{"formula": "TiN(111) with a full O layer on the sites of the next N layer and one third of the O terminated by H, versus amorphous SiO2 (4.1 OH/nm²)", "case": "initial uptake of dichlorobis(cyclopentadienyl)hafnium with no inhibitor, at 10 Pa precursor", "xc": "transition-state theory on optB88-vdW//r²SCAN+rVV10 (no better than guessing on published processes)", "remark": "r2SCAN+rVV10 missed its lab check on sticking probabilities; first steps on ideal surfaces, not a film's selectivity; one patch of a glass that a learned potential made; the limits are for a further step that takes 1 s or no time; the reference surface relaxed to a lower form; the slab has a lower form; this approach missed its lab check on selectivity; uptake on SiO2 may be too low; uptake on oxidised TiN may be too low", "lower end of the estimated range of log10 of the oxidised TiN versus SiO2 uptake-rate ratio at 150 °C": -10.2, "log10 of the oxidized-TiN/SiO2 uptake rate ratio, upper limit, at 150 °C": -9.1}